DFT results

| Compound | Symmetry | System | Functional | Remark | Result |
|---|---|---|---|---|---|
| cubic yttrium(III) oxide | Ia-3, #206 | Y-site Cu, charge -1, spin 1/2, on the Y site with 6 O at a mean 2.28 Å, about C1 symmetry, nucleus: O with 1 Cu at 2.07 Å and 3 Y at 2.28 to 2.37 Å, 2.07 Å from the atom with the most spin, mean of 2 alike | PBEsol on HSE06 geometries | - | ¹⁷O Fermi contact term -30.7 MHz; axial component of the ¹⁷O hyperfine tensor, (A∥ − A$_{iso}$)/2 -15.3 MHz; quadrupolar coupling constant χ of oxygen-17 -3.86 MHz; net unpaired spin inside the atomic Voronoi polyhedron 0.098 electrons |
| m-zirconium oxide | - | Zr-site Tc, charge -1, spin 1, about C1 symmetry, nucleus: O with 2 Zr at 2.00 to 2.13 Å and 1 Tc at 2.02 Å, 2.02 Å from the atom with the most spin | DD-PBE0 on HSE06 geometries | - | ¹⁷O Fermi contact term 0.09 MHz; axial component of the ¹⁷O hyperfine tensor, (A∥ − A$_{iso}$)/2 -2.85 MHz; quadrupolar coupling constant χ of oxygen-17 -2.39 MHz; net unpaired spin inside the atomic Voronoi polyhedron 0.037 electrons |
| HfSiO$_4$ (hafnium orthosilicate) | I4$_1$/amd, #141 | Hf-site Fe, charge +1, spin 7/2, about C1 symmetry, nucleus: O with 1 Si at 1.66 Å and 1 Hf at 2.13 Å, 2.82 Å from the atom with the most spin | PBEsol on HSE06 geometries | not a gapped ground state in this method | ¹⁷O Fermi contact term -3.38 MHz; axial component of the ¹⁷O hyperfine tensor, (A∥ − A$_{iso}$)/2 -11.1 MHz; quadrupolar coupling constant χ of oxygen-17 -6.78 MHz; net unpaired spin inside the atomic Voronoi polyhedron 0.496 electrons |
| HfZrO4 | Pc | Mg on Hf's site next to Ta on Hf's site, polar orthorhombic phase, Hf and Zr in alternate (001) planes, charge 0, spin 1/2, about C1 symmetry, nucleus: O with 2 Hf at 2.02 to 2.21 Å and 1 Zr at 2.17 Å, 2.62 Å from the atom with the most spin | DD-PBE0 on HSE06 geometries | - | ¹⁷O Fermi contact term -11.4 MHz; axial component of the ¹⁷O hyperfine tensor, (A∥ − A$_{iso}$)/2 -11.9 MHz; quadrupolar coupling constant χ of oxygen-17 1.87 MHz; net unpaired spin inside the atomic Voronoi polyhedron 0.068 electrons |
| antiferrodistortive strontium titanium oxide | - | Ti-site Tc, charge +2, spin 1/2, about C1 symmetry, nucleus: O with 1 Tc at 1.88 Å, 1 Ti at 2.10 Å and 2 Sr at 2.75 to 2.76 Å, 1.88 Å from the atom with the most spin | r²SCAN on HSE06 geometries | some of the distortion may be the host's own; in a test radical the isotropic part was over 25% off the all-electron value | ¹⁷O Fermi contact term -10.4 MHz; axial component of the ¹⁷O hyperfine tensor, (A∥ − A$_{iso}$)/2 -15.0 MHz |
| baddeleyite-type hafnium dioxide | - | Lu-Ti pair (Lu$_{\mathrm{Hf}}$–Ti$_{\mathrm{Hf}}$), charge +2, spin 3/2, about C1 symmetry, nucleus: O with 2 Hf at 2.12 to 2.23 Å and 1 Lu at 2.29 Å, 5.08 Å from the atom with the most spin | PBEsol on HSE06 geometries | - | ¹⁷O Fermi contact term -6.44 MHz; axial component of the ¹⁷O hyperfine tensor, (A∥ − A$_{iso}$)/2 -22.4 MHz; quadrupolar coupling constant χ of oxygen-17 -6.95 MHz; net unpaired spin inside the atomic Voronoi polyhedron 0.501 electrons |
| β-Ga2O3 | C2/m | Mg on Ga's site next to Zn on Ga's site, charge 0, spin 1, on the Ga site with 4 O at a mean 1.84 Å and the Ga site with 6 O at a mean 2.00 Å, about C1 symmetry, nucleus: O with 3 Ga at 1.87 to 2.00 Å, 3.97 Å from the atom with the most spin | DFT-HSE06 | the ground state is unsure | ¹⁷O Fermi contact term -23.5 MHz; axial component of the ¹⁷O hyperfine tensor, (A∥ − A$_{iso}$)/2 -17.6 MHz; quadrupolar coupling constant χ of oxygen-17 1.79 MHz; EFG asymmetry parameter η 0.10; net unpaired spin inside the atomic Voronoi polyhedron 0.205 electrons; s-orbital spin population in the atom's PAW sphere 0.007 electrons |
| alpha-Al2O3 | R-3c | C on Al's site next to Ge on Al's site, charge -1, spin 1/2, about C3 symmetry, nucleus: O with 4 Al at 1.84 to 1.98 Å, 4.13 Å from the atom with the most spin, mean of 3 alike | PBEsol on HSE06 geometries | this charge is never the stable one | ¹⁷O Fermi contact term -5.22 MHz; axial component of the ¹⁷O hyperfine tensor, (A∥ − A$_{iso}$)/2 -0.76 MHz; quadrupolar coupling constant χ of oxygen-17 2.17 MHz; net unpaired spin inside the atomic Voronoi polyhedron 0.005 electrons |
| hexagonal lanthanum(III) oxide | P-3m1, #164 | Ge-vacancy pair (Ge$_{\mathrm{La}}$–Vac$_{\mathrm{O}}$), charge 0, spin 1/2, on the O site with 4 La at a mean 2.39 Å, about Cs symmetry, nucleus: O with 4 La at 2.32 to 2.57 Å, part of the defect, 3.39 Å from the atom with the most spin | DFT-HSE06 | this charge is never the stable one | ¹⁷O Fermi contact term -6.21 MHz; axial component of the ¹⁷O hyperfine tensor, (A∥ − A$_{iso}$)/2 -2.16 MHz; quadrupolar coupling constant χ of oxygen-17 -1.38 MHz; EFG asymmetry parameter η 0.02; net unpaired spin inside the atomic Voronoi polyhedron 0.026 electrons; s-orbital spin population in the atom's PAW sphere 0.001 electrons |
| rutile (titania) | - | Ti-site Ta, charge 0, spin 1/2, about C2v symmetry, nucleus: O with 3 Ti at 1.86 to 2.03 Å, 2.03 Å from the atom with the most spin, mean of 2 alike, the higher in isotropic coupling's size of 2 such | r²SCAN on HSE06 geometries | the defect's images may have set the spin's place; in a test radical the isotropic part was over 25% off the all-electron value | ¹⁷O Fermi contact term 3.81 MHz; axial component of the ¹⁷O hyperfine tensor, (A∥ − A$_{iso}$)/2 -1.92 MHz |
| bixbyite indium sesquioxide | - | N in an interstitial position, charge +2, spin 1/2, about C1 symmetry, nucleus: O with 1 N at 1.34 Å and 2 In at 2.21 to 2.27 Å, 1.34 Å from the atom with the most spin | DFT-HSE06 | - | ¹⁷O Fermi contact term -15.0 MHz; axial component of the ¹⁷O hyperfine tensor, (A∥ − A$_{iso}$)/2 -26.7 MHz; quadrupolar coupling constant χ of oxygen-17 -10.9 MHz; EFG asymmetry parameter η 0.47; net unpaired spin inside the atomic Voronoi polyhedron 0.140 electrons; s-orbital spin population in the atom's PAW sphere 0.002 electrons |
| α-quartz silicon dioxide | P3$_2$21, #154 | C-S pair (C$_{\mathrm{Si}}$–S$_{\mathrm{O}}$), charge +1, spin 1/2, about C1 symmetry, nucleus: O with 2 Si at 1.61 to 1.62 Å, 2.96 Å from the atom with the most spin | PBEsol on HSE06 geometries | - | ¹⁷O Fermi contact term -0.23 MHz; axial component of the ¹⁷O hyperfine tensor, (A∥ − A$_{iso}$)/2 -4.96 MHz; quadrupolar coupling constant χ of oxygen-17 -4.78 MHz; net unpaired spin inside the atomic Voronoi polyhedron 0.029 electrons |
| rutile SnO2 | P42/mnm | Mo on Sn's site, charge 0, spin 1, about C2h symmetry, nucleus: O with 2 Sn at 2.05 to 2.06 Å and 1 Mo at 2.06 Å, 2.06 Å from the atom with the most spin, mean of 2 alike | r²SCAN on HSE06 geometries | in a test radical the isotropic part was over 25% off the all-electron value | ¹⁷O Fermi contact term -2.70 MHz; axial component of the ¹⁷O hyperfine tensor, (A∥ − A$_{iso}$)/2 -2.31 MHz |
| periclase (magnesia) | - | N-Na pair (N$_{\mathrm{O}}$–Na$_{\mathrm{Mg}}$), charge +3, spin 1/2, about C1 symmetry, nucleus: O with 5 Mg at 2.02 to 2.14 Å and 1 Na at 2.27 Å, 2.47 Å from the atom with the most spin | PBEsol on HSE06 geometries | - | ¹⁷O Fermi contact term -10.7 MHz; axial component of the ¹⁷O hyperfine tensor, (A∥ − A$_{iso}$)/2 -14.8 MHz; quadrupolar coupling constant χ of oxygen-17 1.17 MHz; net unpaired spin inside the atomic Voronoi polyhedron 0.093 electrons |
| zinc-blende gallium(III) arsenide | F-43m, #216 | O-S pair (O$_{\mathrm{As}}$–S$_{\mathrm{As}}$), charge +1, spin 1/2, about Cs symmetry, nucleus: O with 3 Ga at 2.01 Å, part of the defect, 3.01 Å from the atom with the most spin | DD-PBE0 on HSE06 geometries | this charge is never the stable one | ¹⁷O Fermi contact term -88.0 MHz; axial component of the ¹⁷O hyperfine tensor, (A∥ − A$_{iso}$)/2 -6.80 MHz; quadrupolar coupling constant χ of oxygen-17 6.65 MHz; net unpaired spin inside the atomic Voronoi polyhedron 0.077 electrons |
| rutile germanium oxide | P4$_2$/mnm, #136 | Si-vacancy pair (Si$_{\mathrm{Ge}}$–Vac$_{\mathrm{O}}$), charge +1, spin 1/2, about C2v symmetry, nucleus: O with 1 Si at 1.76 Å and 2 Ge at 1.91 to 1.98 Å, 3.37 Å from the atom with the most spin, mean of 4 alike | PBEsol on HSE06 geometries | this charge is never the stable one | ¹⁷O Fermi contact term -7.59 MHz; axial component of the ¹⁷O hyperfine tensor, (A∥ − A$_{iso}$)/2 -1.23 MHz; quadrupolar coupling constant χ of oxygen-17 6.31 MHz; net unpaired spin inside the atomic Voronoi polyhedron 0.013 electrons |